{"formula": "Cd2P3Cl", "sg": "C2/c", "case": "(0 0 1) surface plane, d_slab = 11.3 Å", "xc": "PBEsol", "remark": "doubtful: it includes the strain energy of another functional's geometry", "surface energy [J/m²]": 0.9}
{"formula": "Be2PI", "sg": "R3m", "xc": "PBE+D3(BJ)", "calculated smallest direct gap [eV]": 2.389}